Computed values

AgCuZnSiSe4 (space group I-4) / PET-OMAD-S (machine-learned potential) / elastic modulus C44 31.76 GPa / ν_H 0.345 / polycrystalline P-wave velocity 4.212 km/s / polycrystalline transverse sound velocity 2.050 km/s / elastic Debye temperature θ_D 244.3 K
LiRuBr4 (space group I-4) / SevenNet-0 (machine-learned potential) / elastic modulus C44 7.29 GPa / ν_H 0.303 / polycrystalline P-wave velocity 2.089 km/s / polycrystalline transverse sound velocity 1.111 km/s / elastic Debye temperature θ_D 117.9 K
HfZn3 (space group Pm-3m) / HSE / elastic modulus C44 80.14 GPa / ν_H 0.348 / polycrystalline P-wave velocity 3.958 km/s / polycrystalline transverse sound velocity 1.909 km/s / elastic Debye temperature θ_D 250.8 K
CoCu8 (space group I4/mmm) / EAM (force field) / elastic modulus C44 79.74 GPa / ν_H 0.332 / polycrystalline P-wave velocity 4.764 km/s / polycrystalline transverse sound velocity 2.391 km/s / elastic Debye temperature θ_D 351.2 K
KLaBaF6 (space group P3) / PET-MAD-S 1.6 (machine-learned potential) (remark: doubtful) / elastic modulus C44 29.08 GPa / ν_H 0.307 / polycrystalline P-wave velocity 4.595 km/s / polycrystalline transverse sound velocity 2.423 km/s / elastic Debye temperature θ_D 318.3 K
In2AlP2Bi (space group P-3m1) / PET-MAD-S 1.6 (machine-learned potential) / elastic modulus C44 9.79 GPa / ν_H 0.388 / polycrystalline P-wave velocity 3.638 km/s / polycrystalline transverse sound velocity 1.555 km/s / elastic Debye temperature θ_D 185.8 K
MnNi5P (space group P4/mmm) / PET-OMat-S (machine-learned potential) / elastic modulus C44 95.82 GPa / ν_H 0.303 / polycrystalline P-wave velocity 6.064 km/s / polycrystalline transverse sound velocity 3.221 km/s / elastic Debye temperature θ_D 474.3 K
RbScIn2I6 (space group R3) / PET-MAD-S 1.6 (machine-learned potential) / elastic modulus C44 5.15 GPa / ν_H 0.413 / polycrystalline P-wave velocity 1.767 km/s / polycrystalline transverse sound velocity 0.681 km/s / elastic Debye temperature θ_D 64.24 K
CdZn3S3Se (space group R3m) / SevenNet-l3i5 (machine-learned potential) / elastic modulus C44 18.55 GPa / ν_H 0.339 / polycrystalline P-wave velocity 4.511 km/s / polycrystalline transverse sound velocity 2.229 km/s / elastic Debye temperature θ_D 263.7 K
CaPbSe2 (space group R-3m) / PET-MAD-S 1.6 (machine-learned potential) / elastic modulus C44 40.93 GPa / ν_H 0.242 / polycrystalline P-wave velocity 3.876 km/s / polycrystalline transverse sound velocity 2.260 km/s / elastic Debye temperature θ_D 245.7 K
NbMo7 (space group I4/mmm) / PET-OMat-S (machine-learned potential) / elastic modulus C44 84.69 GPa / ν_H 0.312 / polycrystalline P-wave velocity 6.163 km/s / polycrystalline transverse sound velocity 3.222 km/s / elastic Debye temperature θ_D 425.3 K
LaY2Ga (space group P4/mmm) / PET-MAD-S 1.6 (machine-learned potential) / elastic modulus C44 32.96 GPa / ν_H 0.288 / polycrystalline P-wave velocity 3.641 km/s / polycrystalline transverse sound velocity 1.987 km/s / elastic Debye temperature θ_D 214.1 K
Hf3NbGa2N2 (space group P3m1) / SevenNet-0 (machine-learned potential) / elastic modulus C44 49.27 GPa / ν_H 0.360 / polycrystalline P-wave velocity 4.540 km/s / polycrystalline transverse sound velocity 2.125 km/s / elastic Debye temperature θ_D 286.2 K
ScTiIrGa (space group P4mm) / MACE-MPA-0 (machine-learned potential) / elastic modulus C44 52.60 GPa / ν_H 0.322 / polycrystalline P-wave velocity 4.580 km/s / polycrystalline transverse sound velocity 2.349 km/s / elastic Debye temperature θ_D 305.6 K
Ti4Fe (space group I4/m) / EAM (force field) / elastic modulus C44 81.14 GPa / ν_H 0.393 / polycrystalline P-wave velocity 5.508 km/s / polycrystalline transverse sound velocity 2.313 km/s / elastic Debye temperature θ_D 308.0 K
V3Mo (space group P4/mmm) / GGA-PBEsol / elastic modulus C44 15.85 GPa / direction-averaged ω_p 7.497 eV / basal-plane Drude plasma energy ħω_p 7.393 eV / Drude plasma energy ħω_p along the c axis 7.702 eV / directionally averaged resistivity–mean free path product 4.263 10⁻¹⁶ Ω m² / resistivity–mean free path product in the basal plane 4.360 10⁻¹⁶ Ω m²
LiTiPdGa (space group F-43m) / GGA-PBEsol / elastic modulus C44 113.2 GPa / ν_H 0.275 / polycrystalline P-wave velocity 5.680 km/s / polycrystalline transverse sound velocity 3.164 km/s / elastic Debye temperature θ_D 436.5 K
In3AlP2Sb2 (space group P3m1) / GGA-PBEsol / elastic modulus C44 19.52 GPa / ν_H 0.310 / theoretical Vickers hardness (H_v, empirical model) 3.514 GPa / polycrystalline P-wave velocity 4.131 km/s / polycrystalline transverse sound velocity 2.168 km/s / elastic Debye temperature θ_D 236.7 K
CdHfN2 (space group R-3m) / SevenNet-l3i5 (machine-learned potential) / elastic modulus C44 14.32 GPa / ν_H 0.385
B2Ga2Al3P7 (space group R3m) / PET-OMat-S (machine-learned potential) / elastic modulus C44 49.20 GPa / ν_H 0.251 / theoretical Vickers hardness (H_v, empirical model) 8.254 GPa / polycrystalline P-wave velocity 7.421 km/s / polycrystalline transverse sound velocity 4.278 km/s / elastic Debye temperature θ_D 537.4 K
Ga3PBi2 (space group P3m1) / PET-OMAD-S (machine-learned potential) / elastic modulus C44 19.25 GPa / ν_H 0.313 / polycrystalline P-wave velocity 3.354 km/s / polycrystalline transverse sound velocity 1.750 km/s / elastic Debye temperature θ_D 193.2 K
KNaZn2P2 (space group P-3m1) / PET-OMAD-S+D3(BJ) (machine-learned potential) / elastic modulus C44 22.52 GPa / ν_H 0.208 / polycrystalline P-wave velocity 4.857 km/s / polycrystalline transverse sound velocity 2.947 km/s / elastic Debye temperature θ_D 355.6 K
RbBaHgSb (space group F-43m) / GGA-PBEsol / elastic modulus C44 18.63 GPa / ν_H 0.244 / polycrystalline P-wave velocity 2.667 km/s / polycrystalline transverse sound velocity 1.551 km/s / elastic Debye temperature θ_D 155.5 K
HgB2C8N8 (space group P-3m1) / HSE06+D3(BJ) / elastic modulus C44 5.36 GPa / ν_H 0.337